Calculated properties

A dilute Cd impurity in W3Mo (Fm-3m, #225) was studied in r²SCAN, where its solution enthalpy ΔH_sol of cadmium equals 2.11 eV, its enthalpy of solution of Cd at saturation equals 2.11 eV and its Cd impurity relaxation volume Ω_rel equals 2.6 Å3.